Relaxed structures from a DFT study of SiH3Cl adsorbed on Si-terminated NbSi2(10-12) precovered with 16.3 F per nm²

They can include metastable forms and reference structures, such as a clean host or a free molecule. Learned potentials proposed many of the starting structures, and made any amorphous part.

A slab (ClF25H3Nb27Si61), relaxed in rev-vdW-DF2 with the first 45 atoms held:
117
Lattice="14.3393 0 0 -4.658 10.7008 0 0 0 27.5" pbc="T T F"
Si 10.837 1.617 6
Si 6.56 2.243 6.037
Si -0.275 5.184 6
Si 9.787 5.81 6.037
Si 2.952 8.751 6
Si -1.325 9.377 6.037
Si 13.782 0.504 6.487
Si 2.67 4.071 6.487
Si 5.897 7.638 6.487
Nb 8.364 0.541 6.881
Si 4.105 1.081 6.863
Nb 11.592 4.108 6.881
Si 7.332 4.648 6.863
Nb 0.479 7.674 6.881
Si 10.559 8.215 6.863
Nb 0.284 2.986 7.313
Nb 3.511 6.553 7.313
Nb 6.738 10.12 7.313
Nb 1.702 0.082 7.744
Nb 4.929 3.648 7.744
Nb 8.156 7.215 7.744
Si 9.119 3.031 7.763
Si -1.993 6.598 7.763
Si 1.234 10.165 7.763
Si 12.238 1.901 8.138
Si 1.126 5.468 8.138
Si 4.353 9.035 8.138
Si 6.803 2.023 8.588
Si 2.526 2.649 8.626
Si 10.03 5.59 8.588
Si 5.753 6.216 8.626
Si -1.082 9.157 8.588
Si 8.981 9.783 8.626
Si 9.748 0.911 9.076
Si -1.364 4.478 9.076
Si 1.863 8.045 9.076
Nb 4.331 0.947 9.47
Si 0.071 1.487 9.451
Nb 7.558 4.514 9.47
Si 3.298 5.054 9.451
Nb 10.785 8.081 9.47
Si 6.525 8.621 9.451
Nb 10.589 3.393 9.901
Nb -0.523 6.96 9.901
Nb 2.704 10.526 9.901
Nb 11.974 0.49 10.323
Nb 0.883 4.051 10.322
Si 8.332 7.01 10.324
Nb 4.101 7.607 10.296
Si 5.112 3.392 10.361
Si -2.775 10.57 10.426
Si 11.422 5.852 10.701
Si 8.206 2.302 10.771
Si 0.312 9.412 10.762
Si 12.874 3.088 11.184
Si 6.018 6.015 11.206
Si 1.718 6.619 11.154
Si 9.219 9.637 11.222
Si 4.924 10.157 11.207
Si 2.769 2.398 11.266
Si 8.93 4.946 11.606
Si 5.785 1.319 11.698
Si -2.114 8.422 11.657
Nb 3.578 4.934 11.964
Nb 6.797 8.495 11.953
Nb 0.244 1.359 12.098
Si 10.313 1.934 12.12
Si -0.838 5.509 12.076
Si 2.424 9.121 12.097
Nb 9.882 7.389 12.35
Nb 3.516 0.191 12.535
Nb 6.73 3.828 12.47
Si 3.927 7.404 12.833
Si 12.167 0.134 12.921
Nb 8.004 0.795 12.931
Si 1.214 4.403 12.852
Nb 11.163 4.48 12.922
Nb 0.107 7.873 12.923
Si 12.462 2.384 13.497
F 4.612 3.774 13.555
F 7.751 7.34 13.617
F 5.296 8.011 13.625
F 0.772 3.037 13.733
Si 2.09 6.349 13.912
F 10.511 6.261 13.96
F 10.373 8.817 14.056
Si 4.002 2.169 14.178
Si 7.141 5.78 14.237
F 0.49 0.553 14.349
Si -2.913 10.143 14.287
F 6.618 0.04 14.612
F 4.717 10.212 14.553
Si 0.333 10.287 14.641
Si 8.122 3.284 14.66
F 9.712 3.799 14.691
F -1.233 6.992 14.688
F 8.497 1.675 14.899
Si -1.651 5.372 14.907
Si 6.29 10.513 14.902
F 0.689 8.667 14.951
F 5.313 2.202 15.146
F 2.899 2.822 15.143
F 5.802 6.082 15.066
F 8.26 5.88 15.39
F -0.234 4.817 15.459
F 2.435 6.119 15.473
H 13.249 2.254 15.605
F 6.787 9.227 15.687
F -2.649 9.882 15.842
F 10.9 0.998 15.963
F 7.583 3.526 16.145
F 11.809 5.452 16.239
F -0.055 10.64 16.152
H 0.947 2.578 16.918
Si -0.486 2.216 17.001
Cl 13.672 0.271 17.654
H -1.287 3.116 17.868

A slab (ClF25H3Nb27Si61), relaxed in rev-vdW-DF2 with the first 45 atoms held:
117
Lattice="14.3393 0 0 -4.658 10.7008 0 0 0 27.5" pbc="T T F"
Si 10.837 1.617 6
Si 6.56 2.243 6.037
Si -0.275 5.184 6
Si 9.787 5.81 6.037
Si 2.952 8.751 6
Si -1.325 9.377 6.037
Si 13.782 0.504 6.487
Si 2.67 4.071 6.487
Si 5.897 7.638 6.487
Nb 8.364 0.541 6.881
Si 4.105 1.081 6.863
Nb 11.592 4.108 6.881
Si 7.332 4.648 6.863
Nb 0.479 7.674 6.881
Si 10.559 8.215 6.863
Nb 0.284 2.986 7.313
Nb 3.511 6.553 7.313
Nb 6.738 10.12 7.313
Nb 1.702 0.082 7.744
Nb 4.929 3.648 7.744
Nb 8.156 7.215 7.744
Si 9.119 3.031 7.763
Si -1.993 6.598 7.763
Si 1.234 10.165 7.763
Si 12.238 1.901 8.138
Si 1.126 5.468 8.138
Si 4.353 9.035 8.138
Si 6.803 2.023 8.588
Si 2.526 2.649 8.626
Si 10.03 5.59 8.588
Si 5.753 6.216 8.626
Si -1.082 9.157 8.588
Si 8.981 9.783 8.626
Si 9.748 0.911 9.076
Si -1.364 4.478 9.076
Si 1.863 8.045 9.076
Nb 4.331 0.947 9.47
Si 0.071 1.487 9.451
Nb 7.558 4.514 9.47
Si 3.298 5.054 9.451
Nb 10.785 8.081 9.47
Si 6.525 8.621 9.451
Nb 10.589 3.393 9.901
Nb -0.523 6.96 9.901
Nb 2.704 10.526 9.901
Nb 11.982 0.508 10.265
Si 5.112 3.393 10.346
Nb 0.892 4.068 10.341
Si 8.32 6.988 10.347
Nb 4.094 7.609 10.366
Si -2.78 10.57 10.414
Si 11.398 5.88 10.707
Si 8.19 2.309 10.771
Si 0.311 9.441 10.774
Si 1.675 6.502 11.04
Si 12.866 3.111 11.189
Si 5.994 6.011 11.19
Si 9.221 9.611 11.165
Si 4.951 10.169 11.217
Si 2.768 2.397 11.255
Si 8.95 4.933 11.649
Si 5.758 1.333 11.7
Si -2.145 8.467 11.663
Nb 3.587 4.895 11.932
Nb 0.257 1.357 12.047
Nb 6.792 8.515 11.971
Si 10.348 1.818 12.073
Si -0.855 5.517 12.089
Si 2.401 9.261 12.126
Nb 6.691 3.825 12.445
Nb 9.86 7.405 12.395
Nb 3.504 0.23 12.549
Si 12.323 0.046 12.812
Nb 11.136 4.44 12.83
Nb 8.005 0.816 12.942
Nb 0.075 7.928 12.876
Si 1.159 4.508 13.05
Si 2.77 7.137 12.999
Si 12.328 2.226 13.57
F 4.553 3.802 13.607
F 7.763 7.296 13.564
F 0.624 3.001 13.671
F 5.455 8.405 13.723
F 9.811 8.942 14.12
Si -3.97 10.55 14.126
Si 3.973 2.215 14.21
Si 7.112 5.754 14.194
Si 4.596 9.695 14.42
Si -2.898 6.72 14.505
F -2.393 10.117 14.474
Si 8.155 3.217 14.585
F 9.708 3.88 14.575
F -1.395 7.485 14.556
Si 0.371 10.366 14.64
F 6.577 0.284 14.727
Si 1.803 5.913 14.819
F 8.759 1.676 14.889
F 11.978 5.18 14.888
F 5.773 6.204 14.943
F 0.816 8.762 14.852
F 2.723 2.731 15.073
F 12.46 2.282 15.172
F 5.158 2.301 15.313
F 8.225 5.865 15.36
F 3.673 8.816 15.412
F 5.75 10.26 15.385
F 0.191 0.292 15.576
F 3.071 5.432 15.665
F 0.769 6.396 15.936
F 10.868 7.198 15.913
F 7.614 3.453 16.07
F -0.201 10.577 16.12
Cl 0.359 3.475 17.218
H 2.154 1.21 17.556
H 3.161 3.399 17.997
Si 1.956 2.547 18.17
H 1.599 2.419 19.607

A slab (ClF25H3Nb27Si61), relaxed in rev-vdW-DF2 with the first 45 atoms held:
117
Lattice="14.3393 0 0 -4.658 10.7008 0 0 0 27.5" pbc="T T F"
Si 10.837 1.617 6
Si 6.56 2.243 6.037
Si -0.275 5.184 6
Si 9.787 5.81 6.037
Si 2.952 8.751 6
Si -1.325 9.377 6.037
Si 13.782 0.504 6.487
Si 2.67 4.071 6.487
Si 5.897 7.638 6.487
Nb 8.364 0.541 6.881
Si 4.105 1.081 6.863
Nb 11.592 4.108 6.881
Si 7.332 4.648 6.863
Nb 0.479 7.674 6.881
Si 10.559 8.215 6.863
Nb 0.284 2.986 7.313
Nb 3.511 6.553 7.313
Nb 6.738 10.12 7.313
Nb 1.702 0.082 7.744
Nb 4.929 3.648 7.744
Nb 8.156 7.215 7.744
Si 9.119 3.031 7.763
Si -1.993 6.598 7.763
Si 1.234 10.165 7.763
Si 12.238 1.901 8.138
Si 1.126 5.468 8.138
Si 4.353 9.035 8.138
Si 6.803 2.023 8.588
Si 2.526 2.649 8.626
Si 10.03 5.59 8.588
Si 5.753 6.216 8.626
Si -1.082 9.157 8.588
Si 8.981 9.783 8.626
Si 9.748 0.911 9.076
Si -1.364 4.478 9.076
Si 1.863 8.045 9.076
Nb 4.331 0.947 9.47
Si 0.071 1.487 9.451
Nb 7.558 4.514 9.47
Si 3.298 5.054 9.451
Nb 10.785 8.081 9.47
Si 6.525 8.621 9.451
Nb 10.589 3.393 9.901
Nb -0.523 6.96 9.901
Nb 2.704 10.526 9.901
Nb 11.982 0.509 10.269
Si 5.114 3.393 10.345
Nb 0.892 4.067 10.339
Si 8.321 6.989 10.348
Nb 4.095 7.61 10.365
Si -2.778 10.568 10.414
Si 11.396 5.88 10.707
Si 8.189 2.309 10.77
Si 0.307 9.44 10.776
Si 1.677 6.501 11.037
Si 12.866 3.106 11.189
Si 5.996 6.013 11.191
Si 9.221 9.612 11.167
Si 4.95 10.169 11.218
Si 2.771 2.398 11.256
Si 5.752 1.334 11.701
Si 8.949 4.933 11.65
Si -2.144 8.466 11.665
Nb 3.595 4.896 11.935
Nb 0.264 1.354 12.042
Nb 6.793 8.517 11.973
Si 10.347 1.82 12.076
Si -0.858 5.515 12.085
Si 2.396 9.263 12.125
Nb 6.688 3.825 12.445
Nb 9.859 7.407 12.398
Nb 3.501 0.23 12.554
Si 12.323 0.047 12.823
Nb 11.134 4.435 12.83
Nb 7.996 0.818 12.939
Nb 0.081 7.919 12.878
Si 1.162 4.49 13.018
Si 2.779 7.143 12.989
Si 12.35 2.23 13.564
F 4.544 3.798 13.615
F 7.766 7.299 13.562
F 0.638 2.993 13.672
F 5.464 8.412 13.735
F 9.81 8.949 14.125
Si -3.958 10.549 14.122
Si 3.961 2.215 14.241
Si 7.121 5.753 14.188
Si 4.581 9.695 14.406
Si -2.902 6.72 14.508
F -2.384 10.097 14.465
Si 8.151 3.216 14.588
F 9.716 3.853 14.572
F -1.393 7.474 14.55
Si 0.366 10.351 14.645
F 6.572 0.268 14.728
Si 1.788 5.907 14.78
F 8.734 1.667 14.892
F 11.969 5.175 14.881
F 0.807 8.744 14.869
F 5.797 6.203 14.959
F 2.723 2.731 15.119
F 12.555 2.335 15.16
F 5.166 2.298 15.319
F 8.266 5.839 15.324
F 3.674 8.816 15.412
F 5.717 10.31 15.364
F 0.232 0.331 15.568
F 3.064 5.457 15.634
F 0.71 6.244 15.917
F 10.881 7.194 15.921
F 7.618 3.459 16.074
F -0.209 10.572 16.121
Cl 7.929 8.521 17.009
H 12.248 0.687 17.416
Si 7.273 10.132 18.142
H 5.809 9.99 18.351
H 7.99 10.081 19.443
